First-principles data

1. tetragonal Lu₂TaNbO₈ (I4̄, No. 82): PBEsol formation energy -3.24 eV per atom
2. monoclinic Y₄Hf₃ZrSb₄ (C2/m, No. 12): MS-PBEl (remark: doubtful: it includes the strain energy of another functional's geometry) formation energy -0.82 eV per atom
3. cubic Ir₂CuAl (Fm3̄m, No. 225): HSE06 formation energy -0.46 eV per atom
4. Ce4Mn4SiGe3 (I4mm): r2SCAN formation energy -0.31 eV per atom
5. rhombohedral BaRhAu₂ (R3̄m, No. 166): LDA formation energy -0.29 eV per atom
6. tetragonal HfZrIn (P4/nmm, No. 129): HSE06 formation energy -0.16 eV per atom
7. orthorhombic Y₂ScGaN₄ (Pmmm, No. 47): r2SCAN formation energy -1.43 eV per atom
8. trigonal Sn₂GePb₅ (P3m1, No. 156): LDA formation energy 0.26 eV per atom
9. rhombohedral AlGeS₂ (R3̄m, No. 166): AM05 formation energy -0.51 eV per atom
10. monoclinic KRbPdO₂ (C2/m, No. 12): HSE06 formation energy -1.02 eV per atom
11. Ba2Al3GaO8 (P1): HSE06 formation energy -2.95 eV per atom
12. monoclinic Ta₂NbRu₆Pt₃ (C2/m, No. 12): MACE-MPA-0 (machine-learned potential) formation energy -0.43 eV per atom
13. monoclinic Li₂ZnBrCl₃ (Cm, No. 8): SG4 formation energy -1.42 eV per atom
14. Ag2AuSbTe4 (I-42m): HSE06 formation energy -0.08 eV per atom
15. Cu2AgAlS4 (I-42m): LDA formation energy -0.54 eV per atom
16. rhombohedral In₅Al₂As₅P₂ (R3m, No. 160): PBEsol formation energy -0.25 eV per atom